First-principles data

At the r²SCAN level, Fe3Ni2Pd3 (Pmmm, no. 47) shows a nearest-neighbour bond length d(Fe–Ni) of 2.57 Å and a nearest-neighbour bond length d(Fe–Pd) of 2.59 Å. According to r²SCAN+rVV10, C7H10Al3FNO12P3 (P-1, no. 2) has an elastic stiffness C44 of 21.7 GPa, an elastic stiffness C55 of 23.0 GPa, an elastic stiffness C66 of 20.2 GPa, an elastic stiffness C14 of 5.7 GPa, an elastic stiffness C15 of -7.1 GPa and an elastic stiffness C16 of 6.4 GPa. At the r²SCAN+rVV10 level, C14H14Cl2CuN2O (P21) shows an average partial charge on nitrogen by Bader partitioning of -1.31 e, an average partial charge on hydrogen by Bader partitioning of 0.15 e, an average partial charge on copper by Bader partitioning of 1.10 e, an average partial charge on carbon by Bader partitioning of 0.14 e, an average partial charge on oxygen by Bader partitioning of -1.22 e and an average partial charge on chlorine by Bader partitioning of -0.66 e. According to r²SCAN, FeCuAl2 (Fm-3m, no. 225) has a modulus of rigidity (G) of 83.7 GPa, an E-modulus of 209 GPa, a Poisson's ratio of 0.25, a density of 5.72 g cm⁻³, a hydrostatic bulk modulus of 138 GPa and a universal elastic anisotropy index of 1.1. At the r²SCAN+rVV10 level, Cs2Rb3InCl6 (C2/m, no. 12) shows a CBM effective mass of 0.87 m₀. At the r²SCAN+rVV10 level, KSbPo2 (C2/c) shows a CBM effective mass of 0.34 m₀. According to r²SCAN, Ca2CuAl3 (P63/mmc, no. 194) has a L* of 81, a color coordinate a* of -1, a b* coordinate in CIELAB colour space of -3 and a chroma C* of 3. According to r²SCAN, BaMgTaN3 (Cmcm) has a band gap Eg neglecting spin-orbit coupling (r2SCAN) of 1.98 eV. At the HSE level, Cs2AgLuBr6 (Fm-3m, no. 225) shows a calculated band gap of 4.38 eV. According to r²SCAN, Sc2NiP (Amm2) has an elastic stiffness C11 of 202 GPa, an elastic stiffness C12 of 81.5 GPa, an elastic stiffness C13 of 85.4 GPa, an elastic stiffness C22 of 187 GPa, an elastic stiffness C23 of 66.9 GPa and an elastic stiffness C33 of 205 GPa. At the r²SCAN shifted to the HSE06 gap level, Ba2InO3F (P4/nmm, no. 129) shows a n∞ of 1.86, a high-frequency dielectric constant ε∞ of 3.48, a refractive index n (λ = 589 nm) of 1.90, a double refraction at long wavelengths of 0.004, a Δn(589 nm) of 0.002 and an Abbe number Vd of 35. According to HSE, PbGaNpO5 (C2/c, no. 15) has a calculated band gap of 2.90 eV. At the r²SCAN+rVV10 level, C13H10Cl2O3S (P-1, no. 2) shows an effective electron mass at 13° to the ab-plane normal of 4.7 m₀, a me* (5° from a*) of 6.7 m₀ and a conduction-band effective mass at 6° to the b direction of 26 m₀. According to r²SCAN, RuRh2Pd (R-3m, no. 166) has a modulus of rigidity (G) of 134 GPa, an E-modulus of 344 GPa, a Poisson's ratio of 0.28, a density of 12.3 g cm⁻³, a hydrostatic bulk modulus of 261 GPa and a universal elastic anisotropy index of 0.57. According to r²SCAN+U+rVV10 shifted to the HSE06 gap, Na2Mn3I2Cl6 (R-3m) has a no(589 nm) of 1.86 and an index of refraction along c at a wavelength of 589 nm of 1.90. According to r²SCAN, CuCrHfS4 (Cm, no. 8) has an elastic stiffness C11 of 111 GPa, an elastic stiffness C12 of 34.5 GPa, an elastic stiffness C13 of 36.1 GPa, an elastic stiffness C22 of 150 GPa, an elastic stiffness C23 of 35.6 GPa and an elastic stiffness C33 of 127 GPa.